Simulation summary

AlBiBaS4 [C2/m, monoclinic] was studied in PET-OMAD-S (machine-learned potential), where its lowest optical phonon frequency at Γ (imaginary shown as negative) equals -81.52 cm-1.